[r²SCAN+rVV10] Fm-3m aluminum(110)/Cmce LaOS(111) stack (remark: this method failed a lab check: work of separation): ideal work of separation = 1.35 J/m2